DFT results

| compound | space group | functional | result |
|---|---|---|---|
| Ni2Al2Ge | P-3m1 | r²SCAN | spin polarisation of the current, negative for the minority spin 0.0 % |
| SrLaCu2O6 | Fm-3m | r²SCAN | spin polarisation of the current, negative for the minority spin 0.0 %; lowest plasma frequency of any direction 4.60 eV; highest plasma frequency of any direction 4.60 eV; resistivity times mean free path 16.1 10⁻¹⁶ Ω m²; resistivity times mean free path, along the best axis 16.1 10⁻¹⁶ Ω m²; resistivity times mean free path, along the worst axis 16.1 10⁻¹⁶ Ω m² |
| Lu4TcTe2 | I4/mcm | r2SCAN+rVV10 | spin polarisation of the current, negative for the minority spin 0.0 %; root-mean-square Fermi velocity 3.43 10⁵ m/s; lowest plasma frequency of any direction 0.91 eV; resistivity times mean free path 45.5 10⁻¹⁶ Ω m²; resistivity times mean free path, along the best axis 18.1 10⁻¹⁶ Ω m²; resistivity times mean free path, along the worst axis 186.7 10⁻¹⁶ Ω m² |
| Ta2NbSi | I-4 | r²SCAN | spin polarisation of the current, negative for the minority spin 0.0 %; lowest plasma frequency of any direction 1.33 eV; highest plasma frequency of any direction 1.80 eV; resistivity times mean free path 35.0 10⁻¹⁶ Ω m²; resistivity times mean free path, along the best axis 30.4 10⁻¹⁶ Ω m²; resistivity times mean free path, along the worst axis 49.8 10⁻¹⁶ Ω m² |
| NaBaGe2 | Pnma | r2SCAN+rVV10 | spin polarisation of the current, negative for the minority spin 0.0 %; root-mean-square Fermi velocity 2.78 10⁵ m/s; lowest plasma frequency of any direction 0.87 eV; resistivity times mean free path 34.1 10⁻¹⁶ Ω m²; resistivity times mean free path, along the best axis 16.8 10⁻¹⁶ Ω m²; resistivity times mean free path, along the worst axis 161.0 10⁻¹⁶ Ω m² |
| NaAgAl | Cmcm | r²SCAN | spin polarisation of the current, negative for the minority spin 0.0 % |
| La3Pt2 | R-3 | r²SCAN | spin polarisation of the current, negative for the minority spin 0.0 %; lowest plasma frequency of any direction 2.09 eV; highest plasma frequency of any direction 2.14 eV; resistivity times mean free path 27.9 10⁻¹⁶ Ω m²; resistivity times mean free path, along the best axis 26.7 10⁻¹⁶ Ω m²; resistivity times mean free path, along the worst axis 28.6 10⁻¹⁶ Ω m² |
| ThPaPt2 | P21/c | r²SCAN | spin polarisation of the current, negative for the minority spin 0.0 %; lowest plasma frequency of any direction 1.79 eV; highest plasma frequency of any direction 2.96 eV; resistivity times mean free path 19.2 10⁻¹⁶ Ω m²; resistivity times mean free path, along the best axis 13.7 10⁻¹⁶ Ω m²; resistivity times mean free path, along the worst axis 34.1 10⁻¹⁶ Ω m² |
| Ba3TlN | P63/mmc | GGA-PBEsol | spin polarisation of the current, negative for the minority spin 0.0 % |
| Nb6C3P2Cl2 | P-3m1 | r2SCAN+rVV10 | spin polarisation of the current, negative for the minority spin 0.0 %; root-mean-square Fermi velocity 4.70 10⁵ m/s; lowest plasma frequency of any direction 0.89 eV; resistivity times mean free path 16.3 10⁻¹⁶ Ω m²; resistivity times mean free path, along the best axis 11.2 10⁻¹⁶ Ω m²; resistivity times mean free path, along the worst axis 198.4 10⁻¹⁶ Ω m² |
| CaNi2Si | Pnma | r²SCAN | spin polarisation of the current, negative for the minority spin 0.0 %; lowest plasma frequency of any direction 2.38 eV; highest plasma frequency of any direction 3.71 eV; resistivity times mean free path 18.9 10⁻¹⁶ Ω m²; resistivity times mean free path, along the best axis 12.5 10⁻¹⁶ Ω m²; resistivity times mean free path, along the worst axis 27.4 10⁻¹⁶ Ω m² |
| Mn2RuRh | Fm-3m | r²SCAN | spin polarisation of the current, negative for the minority spin 0.0 %; lowest plasma frequency of any direction 3.77 eV; highest plasma frequency of any direction 3.77 eV; resistivity times mean free path 12.9 10⁻¹⁶ Ω m²; resistivity times mean free path, along the best axis 12.9 10⁻¹⁶ Ω m²; resistivity times mean free path, along the worst axis 12.9 10⁻¹⁶ Ω m² |
| Fe2RhPt | I4/mmm | r²SCAN | spin polarisation of the current, negative for the minority spin 0.0 %; lowest plasma frequency of any direction 3.42 eV; highest plasma frequency of any direction 6.00 eV; resistivity times mean free path 11.6 10⁻¹⁶ Ω m²; resistivity times mean free path, along the best axis 6.5 10⁻¹⁶ Ω m²; resistivity times mean free path, along the worst axis 18.8 10⁻¹⁶ Ω m² |
| TiVP | Pnma | r²SCAN | spin polarisation of the current, negative for the minority spin 0.0 %; lowest plasma frequency of any direction 2.48 eV; highest plasma frequency of any direction 2.91 eV; resistivity times mean free path 21.3 10⁻¹⁶ Ω m²; resistivity times mean free path, along the best axis 19.4 10⁻¹⁶ Ω m²; resistivity times mean free path, along the worst axis 25.4 10⁻¹⁶ Ω m² |
| Pd5ZnSe | P4/mmm | r2SCAN+rVV10 | spin polarisation of the current, negative for the minority spin 0.0 %; root-mean-square Fermi velocity 4.72 10⁵ m/s; lowest plasma frequency of any direction 2.60 eV; resistivity times mean free path 29.4 10⁻¹⁶ Ω m²; resistivity times mean free path, along the best axis 22.0 10⁻¹⁶ Ω m²; resistivity times mean free path, along the worst axis 35.5 10⁻¹⁶ Ω m² |
| NaMo6Se6S2 | R-3 | r²SCAN | spin polarisation of the current, negative for the minority spin 49 %; lowest plasma frequency of any direction 1.01 eV; highest plasma frequency of any direction 1.12 eV; resistivity times mean free path 65.6 10⁻¹⁶ Ω m²; resistivity times mean free path, along the best axis 65.1 10⁻¹⁶ Ω m²; resistivity times mean free path, along the worst axis 66.5 10⁻¹⁶ Ω m² |
| Y4GaGe2 | I-42d | r²SCAN | spin polarisation of the current, negative for the minority spin 7 %; lowest plasma frequency of any direction 1.79 eV; highest plasma frequency of any direction 2.02 eV; resistivity times mean free path 33.7 10⁻¹⁶ Ω m²; resistivity times mean free path, along the best axis 31.9 10⁻¹⁶ Ω m²; resistivity times mean free path, along the worst axis 38.1 10⁻¹⁶ Ω m² |
| CaCu4Ga | P-6m2 | GGA-PBE | spin polarisation of the current, negative for the minority spin 0.0 % |
| USc2C3 | Immm | r²SCAN | spin polarisation of the current, negative for the minority spin 0.0 % |
| Sn2As | P-3m1 | r2SCAN+rVV10 | spin polarisation of the current, negative for the minority spin 0.0 %; root-mean-square Fermi velocity 12.69 10⁵ m/s; lowest plasma frequency of any direction 8.31 eV; resistivity times mean free path 8.9 10⁻¹⁶ Ω m²; resistivity times mean free path, along the best axis 8.1 10⁻¹⁶ Ω m²; resistivity times mean free path, along the worst axis 9.4 10⁻¹⁶ Ω m² |
| TiAuCd3 | P4/nmm | r2SCAN+rVV10 | spin polarisation of the current, negative for the minority spin 0.0 %; root-mean-square Fermi velocity 7.54 10⁵ m/s; lowest plasma frequency of any direction 3.54 eV; resistivity times mean free path 14.4 10⁻¹⁶ Ω m²; resistivity times mean free path, along the best axis 12.1 10⁻¹⁶ Ω m²; resistivity times mean free path, along the worst axis 23.4 10⁻¹⁶ Ω m² |
| K2LaAu2Se2 | R-3m | r²SCAN | spin polarisation of the current, negative for the minority spin 0.0 %; lowest plasma frequency of any direction 0.05 eV; highest plasma frequency of any direction 3.26 eV; resistivity times mean free path 78.3 10⁻¹⁶ Ω m²; resistivity times mean free path, along the best axis 52.2 10⁻¹⁶ Ω m²; Fermi velocity 11.30 10⁵ m/s |
| Cs2Pd3Bi3 | P-6m2 | r2SCAN+rVV10 | spin polarisation of the current, negative for the minority spin 0.0 %; root-mean-square Fermi velocity 4.41 10⁵ m/s; lowest plasma frequency of any direction 1.34 eV; resistivity times mean free path 32.7 10⁻¹⁶ Ω m²; resistivity times mean free path, along the best axis 13.8 10⁻¹⁶ Ω m²; resistivity times mean free path, along the worst axis 103.9 10⁻¹⁶ Ω m² |
| Ru3Rh3Ge8 | I-4 | r²SCAN | spin polarisation of the current, negative for the minority spin 0.0 %; lowest plasma frequency of any direction 1.68 eV; highest plasma frequency of any direction 2.45 eV; resistivity times mean free path 32.1 10⁻¹⁶ Ω m²; resistivity times mean free path, along the best axis 23.3 10⁻¹⁶ Ω m²; resistivity times mean free path, along the worst axis 39.6 10⁻¹⁶ Ω m² |
| TaAl | P4/mmm | r²SCAN | spin polarisation of the current, negative for the minority spin 0.0 %; lowest plasma frequency of any direction 4.75 eV; highest plasma frequency of any direction 6.63 eV; resistivity times mean free path 12.7 10⁻¹⁶ Ω m²; resistivity times mean free path, along the best axis 9.1 10⁻¹⁶ Ω m²; resistivity times mean free path, along the worst axis 15.9 10⁻¹⁶ Ω m² |
| Ti4InAlN2 | P-3m1 | r²SCAN | spin polarisation of the current, negative for the minority spin 0.0 %; lowest plasma frequency of any direction 2.72 eV; highest plasma frequency of any direction 3.56 eV; resistivity times mean free path 17.9 10⁻¹⁶ Ω m²; resistivity times mean free path, along the best axis 16.1 10⁻¹⁶ Ω m²; resistivity times mean free path, along the worst axis 23.3 10⁻¹⁶ Ω m² |
| PaUCo2 | Pmma | r²SCAN | spin polarisation of the current, negative for the minority spin -39 %; lowest plasma frequency of any direction 2.96 eV; highest plasma frequency of any direction 5.20 eV; resistivity times mean free path 10.4 10⁻¹⁶ Ω m²; resistivity times mean free path, along the best axis 7.2 10⁻¹⁶ Ω m²; resistivity times mean free path, along the worst axis 20.9 10⁻¹⁶ Ω m² |
| Sr2ZnGeN | P21/m | r2SCAN+rVV10 | spin polarisation of the current, negative for the minority spin -4 %; root-mean-square Fermi velocity 3.60 10⁵ m/s; lowest plasma frequency of any direction 0.81 eV; resistivity times mean free path 39.2 10⁻¹⁶ Ω m²; resistivity times mean free path, along the best axis 16.2 10⁻¹⁶ Ω m²; resistivity times mean free path, along the worst axis 148.7 10⁻¹⁶ Ω m² |
| In3Hf2NCl2 | P-3m1 | r2SCAN+rVV10 | spin polarisation of the current, negative for the minority spin 0.0 %; root-mean-square Fermi velocity 9.31 10⁵ m/s; resistivity times mean free path 15.7 10⁻¹⁶ Ω m²; resistivity times mean free path, along the best axis 10.5 10⁻¹⁶ Ω m²; highest plasma frequency of any direction 6.82 eV |
| Hf3Se2Br6 | P2/m | r²SCAN | spin polarisation of the current, negative for the minority spin 0.0 %; lowest plasma frequency of any direction 0.27 eV; highest plasma frequency in r2SCAN 3.73 eV; resistivity times mean free path 47.8 10⁻¹⁶ Ω m²; resistivity times mean free path, along the best axis 17.2 10⁻¹⁶ Ω m²; resistivity times mean free path, along the worst axis 927.1 10⁻¹⁶ Ω m² |
| LuCo3B2 | P6/mmm | GGA-PBEsol | spin polarisation of the current, negative for the minority spin 0.0 %; ratio of the highest to the middle plasma frequency 3.2 |
| Ba5Ge3 | I4/mcm | r²SCAN | spin polarisation of the current, negative for the minority spin 0.0 %; lowest plasma frequency of any direction 0.85 eV; highest plasma frequency of any direction 1.50 eV; resistivity times mean free path 92.6 10⁻¹⁶ Ω m²; resistivity times mean free path, along the best axis 74.0 10⁻¹⁶ Ω m²; resistivity times mean free path, along the worst axis 186.6 10⁻¹⁶ Ω m² |